Calculated properties

crystal	case	method	mean length of the bonds involved in the stretch [Å]	bond-parallel Cartesian force constant k∥ between the two bonded atoms [eV/Å²]	band composition (share of the assigned motion) [%]
(101) surface of α-cristobalite SiO2 with 4.9 Q³ silanols/nm²	band of the Si-O stretch of O bonded to Hf and Si (mixed with the Hf-O stretch of O bonded to Hf and Si; one mode per cell) at the reacting site before the step O-Hf(C5H5)(NMe2)2* → O-HfH(C5H5)(NMe2)* + MeN=CH2 (earlier: HfCp(NMe2)3 binds at O-H and loses NMe2 as HNMe2), lateral cell size 1.6 nm²	r2SCAN+rVV10	1.598	27.9	74